With HSE06 on r²SCAN geometries, we obtain for a Ga atom (bonded to 4 O at 1.79 to 1.97 Å) in a-InGaZnO$_{4}$ cooled at a rate of 270 × 10¹² K/s (quenched, defect-free, sample ID 7) (remark: such values missed their lab check; a learned potential made the glass; the sign means little, as η is near 1) a ⁷¹Ga quadrupole coupling constant (C_Q) of -31.0 MHz.